Simulation summary

tetragonal V₃NiRu₄ (space group #139) / r2SCAN / worst-axis resistivity scaling figure of merit ρ_0 × λ: 14.7 ×10⁻¹⁶ Ω m² / current spin polarization: -17 %
monoclinic La₃Cu₂Si₄ (space group #12) / r2SCAN / worst-axis resistivity scaling figure of merit ρ_0 × λ: 43.5 ×10⁻¹⁶ Ω m²
tetragonal CaLa₄Y (space group #123) / r2SCAN / worst-axis resistivity scaling figure of merit ρ_0 × λ: 96.0 ×10⁻¹⁶ Ω m²
orthorhombic Fe₅Pt (space group #65) / r2SCAN / worst-axis resistivity scaling figure of merit ρ_0 × λ: 11.3 ×10⁻¹⁶ Ω m² / current spin polarization: 60 %
tetragonal TiPdAg (space group #107) / r2SCAN / worst-axis resistivity scaling figure of merit ρ_0 × λ: 17.9 ×10⁻¹⁶ Ω m²
rhombohedral ScZrPTe (space group #160) / r2SCAN / worst-axis resistivity scaling figure of merit ρ_0 × λ: 149 ×10⁻¹⁶ Ω m²
monoclinic BaAu₂In₃ (space group #12) / r2SCAN / worst-axis resistivity scaling figure of merit ρ_0 × λ: 45.7 ×10⁻¹⁶ Ω m²
hexagonal LaCuZn (space group #189) / r2SCAN / worst-axis resistivity scaling figure of merit ρ_0 × λ: 17.8 ×10⁻¹⁶ Ω m²
monoclinic Mg₂Pd₄Cu₃ (space group #12) / r2SCAN / worst-axis resistivity scaling figure of merit ρ_0 × λ: 15.2 ×10⁻¹⁶ Ω m²
orthorhombic CaAg₂GaAl (space group #44) / r2SCAN / worst-axis resistivity scaling figure of merit ρ_0 × λ: 11.7 ×10⁻¹⁶ Ω m²
orthorhombic LaY₂Pt₂AgIn₃ (space group #38) / r2SCAN / worst-axis resistivity scaling figure of merit ρ_0 × λ: 42.1 ×10⁻¹⁶ Ω m²
orthorhombic Pd₅Zn₂P (space group #55) / r2SCAN / worst-axis resistivity scaling figure of merit ρ_0 × λ: 31.1 ×10⁻¹⁶ Ω m²
orthorhombic LaCu₇Zn₅ (space group #44) / r2SCAN / worst-axis resistivity scaling figure of merit ρ_0 × λ: 15.1 ×10⁻¹⁶ Ω m²
monoclinic Ag₅Se₂F₂ (space group #12) / r2SCAN / worst-axis resistivity scaling figure of merit ρ_0 × λ: 78.2 ×10⁻¹⁶ Ω m²
Ba6SrCa2 (space group Fmmm) / r2SCAN / worst-axis resistivity scaling figure of merit ρ_0 × λ: 72.9 ×10⁻¹⁶ Ω m² / current spin polarization: 4 %
orthorhombic Sc₃ZrAl₄ (space group #51) / r2SCAN / worst-axis resistivity scaling figure of merit ρ_0 × λ: 37.9 ×10⁻¹⁶ Ω m²
monoclinic Rh₆Ir₂Pt (space group #12) / r2SCAN / worst-axis resistivity scaling figure of merit ρ_0 × λ: 5.04 ×10⁻¹⁶ Ω m²
trigonal Ba₂Sr₇ (space group #164) / r2SCAN / worst-axis resistivity scaling figure of merit ρ_0 × λ: 63.1 ×10⁻¹⁶ Ω m²
tetragonal CaPt₅As (space group #123) / r2SCAN / worst-axis resistivity scaling figure of merit ρ_0 × λ: 22.6 ×10⁻¹⁶ Ω m²
Zr3AuS (space group Cmcm) / r2SCAN / worst-axis resistivity scaling figure of merit ρ_0 × λ: 32.5 ×10⁻¹⁶ Ω m²
rhombohedral Nb₂V₃Ge (space group #166) / r2SCAN / worst-axis resistivity scaling figure of merit ρ_0 × λ: 11.6 ×10⁻¹⁶ Ω m²
monoclinic Rh₂ZnAl₈ (space group #12) / r2SCAN / worst-axis resistivity scaling figure of merit ρ_0 × λ: 27.4 ×10⁻¹⁶ Ω m²
SrPt2GaGe (space group P4/nmm) / r2SCAN / worst-axis resistivity scaling figure of merit ρ_0 × λ: 21.7 ×10⁻¹⁶ Ω m²
Nd5Co21B4 (space group P6/mmm) / r2SCAN / worst-axis resistivity scaling figure of merit ρ_0 × λ: 26.1 ×10⁻¹⁶ Ω m² / current spin polarization: 53 %